Computed values

Compound; Symmetry; Case; Theory; Remark; Result
PtCu; P-6m2; -; PBE; doubtful; density of states within about 0.2 eV of the Fermi level 0.441 states/eV per atom
Ta2NbGe6; C222; (001) surface, 6.8 Å film; PBE; -; density of states within about 0.2 eV of the Fermi level 0.952 states/eV per atom
(001) B11 TiCu surface; -; 5.8-Å-thick slab; LDA; -; density of states within about 0.2 eV of the Fermi level 2.193 states/eV per atom
(100) NbMo2 surface; Fmmm, #69; 7.9-Å-thick slab; PBEsol; -; density of states within about 0.2 eV of the Fermi level 1.034 states/eV per atom
TaVC; P3m1; (11-20) surface, 6.0 Å film; PBE; -; density of states within about 0.2 eV of the Fermi level 0.976 states/eV per atom
C40 VSi2; P6_422, #181; -; r2SCAN; -; density of states within about 0.2 eV of the Fermi level 0.549 states/eV per atom
(10-10) AuCuSb2 surface; P-3m1, #164; 11.1-Å-thick slab; PBE; -; density of states within about 0.2 eV of the Fermi level 0.312 states/eV per atom
FeNi4; Immm; -; PW91; -; "density of states within about 0.2 eV of the Fermi level 1.123 states/eV per atom; spin polarisation near the Fermi level -69.85 %; largest spin moment on one atom 2.567 μB"
(0001) hcp Au surface; P6_3/mmc, #194; 12.2-Å-thick slab; PBE; -; density of states within about 0.2 eV of the Fermi level 0.316 states/eV per atom
Nb5CN4; I4/m, #87; -; PBE; -; density of states within about 0.2 eV of the Fermi level 0.388 states/eV per atom
(100) ThAgPO surface; P4/nmm, #129; 9.9-Å-thick slab; PBEsol; -; density of states within about 0.2 eV of the Fermi level 0.121 states/eV per atom
RuRh; C2, #5; -; PBEsol; -; density of states within about 0.2 eV of the Fermi level 0.929 states/eV per atom
(111) Cu3Au-type HfRh3 surface; -; 4.5-Å-thick slab; PBE; -; density of states within about 0.2 eV of the Fermi level 1.226 states/eV per atom
NiCu; C2/m; (001) surface, 8.4 Å film; LDA; -; density of states within about 0.2 eV of the Fermi level 1.222 states/eV per atom
In; Fm-3m; (001) surface, 16.4 Å film; PBE; doubtful; density of states within about 0.2 eV of the Fermi level 0.501 states/eV per atom
(10-10) NbW2 surface; P-3m1, #164; 15.6-Å-thick slab; rVV10; -; density of states within about 0.2 eV of the Fermi level 0.669 states/eV per atom
VS2; P-3m1, #164; sheet, 1 monolayer; LDA; -; density of states within about 0.2 eV of the Fermi level 0.770 states/eV per atom
(001) Co2Cu3 surface; Immm, #71; 6.3-Å-thick slab; LDA; -; "density of states within about 0.2 eV of the Fermi level 1.369 states/eV per atom; spin polarisation near the Fermi level -79.39 %; largest spin moment on one atom 1.695 μB"
ScVSi4; F222; (110) surface, 8.3 Å film; PBEsol; -; density of states within about 0.2 eV of the Fermi level 0.659 states/eV per atom
(10-11) Ta2NbC3 surface; P-62m, #189; 10.0-Å-thick slab; r2SCAN; -; density of states within about 0.2 eV of the Fermi level 0.335 states/eV per atom
(001) Ag surface; Fm-3m, #225; 10.1-Å-thick slab; PBEsol; -; density of states within about 0.2 eV of the Fermi level 0.259 states/eV per atom
(10-10) LaPd2Zn surface; P6_3/mmc, #194; 11.4-Å-thick slab; PBEsol; -; density of states within about 0.2 eV of the Fermi level 0.493 states/eV per atom
MoSeTe; P2_1/m, #11; sheet, N = 2 layers; PBE+D3(BJ); -; density of states within about 0.2 eV of the Fermi level 0.329 states/eV per atom
(001) B20 RhGe surface; P2_13, #198; 7.3-Å-thick slab; r2SCAN; -; density of states within about 0.2 eV of the Fermi level 0.562 states/eV per atom
ZrN; -; (10-10) film, around 11 Å in thickness; WC; -; density of states within about 0.2 eV of the Fermi level 0.371 states/eV per atom
HfTaSe4; P2/m, #10; -; LDA (VWN); -; density of states within about 0.2 eV of the Fermi level 0.357 states/eV per atom
(010) TiW surface; Cmmm, #65; 11.3-Å-thick slab; PBE; -; density of states within about 0.2 eV of the Fermi level 1.378 states/eV per atom
(10-10) HfNi2Sb surface; P6_3/mmc, #194; 7.2-Å-thick slab; r2SCAN; -; density of states within about 0.2 eV of the Fermi level 0.531 states/eV per atom
PdNiSi2; P21; (001) surface, 9.3 Å film; PBE; -; density of states within about 0.2 eV of the Fermi level 0.337 states/eV per atom
(11-20) HfNbC2 surface; R-3m, #166; 4.8-Å-thick slab; rev-vdW-DF2; -; density of states within about 0.2 eV of the Fermi level 0.580 states/eV per atom
(100) NiCo2Si6 surface; Immm, #71; 3.8-Å-thick slab; PBEsol; -; density of states within about 0.2 eV of the Fermi level 0.532 states/eV per atom
(110) HfZrN2 surface; P4/mmm, #123; 6.8-Å-thick slab; PBE; -; density of states within about 0.2 eV of the Fermi level 0.370 states/eV per atom